crystal & space group & theory & remark & maximum zone-center phonon frequency (no LO-TO splitting) [cm-1] \\
\hline
Ag1 Ba2 O6 W1 & C2/m & r2SCAN & without LO-TO splitting & 812 \\
Fe1 Mo1 O7 Sr3 & I4mm & r2SCAN+U & without LO-TO splitting & 786 \\
Cl3 O10 Se2 Tb5 & C2/m & r2SCAN & without LO-TO splitting & 908 \\
LaRhSbO6 & P312 & PBEsol+U & without LO-TO splitting & 655 \\
Cs1 I3 Ni1 & P6$_3$/mmc & r2SCAN+U+rVV10 & without LO-TO splitting & 176 \\
Cr2 O6 Te1 & P4$_2$/mnm & r2SCAN+U & without LO-TO splitting & 786 \\
Fe3 N5 Sr3 & P$\bar{1}$ & r2SCAN & without LO-TO splitting & 691 \\
CaW(PO4)2 & C2/m & r2SCAN+U & has imaginary modes; without LO-TO splitting & 1216 \\
layered perovskite Ca$_3$Ti$_2$O$_7$ & - & r2SCAN & without LO-TO splitting & 805 \\
Al3 Gd1 O8 Pb2 & Pn$\bar{3}$m & r2SCAN & has imaginary modes; without LO-TO splitting & 992 \\
Sr2Te2S5 & P-1 & r2SCAN+rVV10 & has imaginary modes; without LO-TO splitting & 347 \\
C1 La2 N2 O2 & P6$_3$/mmc & r2SCAN & without LO-TO splitting & 2189 \\
O9 Sc2 V4 & P2/c & r2SCAN+U & without LO-TO splitting & 690 \\
Ag3 Li1 O2 & Ibam & r2SCAN & without LO-TO splitting & 472 \\
Co(VO)2(PO4)2 & P21/c & r2SCAN+U & without LO-TO splitting & 1164 \\
Sc4OsCl4 & C2/c & r2SCAN & without LO-TO splitting & 328 \\